Simulation summary

Ti₂ZrHfSi₈ [Cm, No. 8]; TPSS (remark: doubtful: it includes the strain energy of another functional's geometry); energy of mixing from HfTiSi4 and ZrTiSi4 in the Amm2 structure: -0.102 meV/atom
BVS4 [I-4]; PBEsol; lattice constant a: 5.045 Å; lattice constant c: 9.106 Å; density: 2.723 g/cm³; mean distance to the nearest neighbour: 1.965 Å; shortest distance between two atoms: 1.926 Å
(101̄0)-oriented Ta₂HfO₆ surface [P3̄m1, No. 164], 6.3 Å thick film; PBE; electron affinity: 4.7 eV
h-MgO [P63/mmc], (10-10) surface, 12.2 Å film; PBE; calculated smallest direct gap: 3.031 eV; vs lab value: bulk MgO (Fm-3m): band gap = 7.7 eV (approximate)
(111)-oriented Cu3Au-type ZnPt₃ surface, 8.9 Å thick film; PW91; density of states within about 0.2 eV of the Fermi level: 0.954 states/eV per atom
(010)-oriented AlInSc₃N₅ surface [Imm2, No. 44], 6.7 Å thick film; HSE06; calculated band gap: 2.1 eV
(001)-oriented HfO₂ surface [Pbca, No. 61], 10.1 Å thick film; PBE0@PBE; electron affinity: 2.6 eV; vs lab value: HfO2 (phase not stated): electron affinity = 2.7 eV
NbSnS3Se [Cm], sheet, 2 layers; r2SCAN+SOC; density of states within about 0.2 eV of the Fermi level: 0.170 states/eV per atom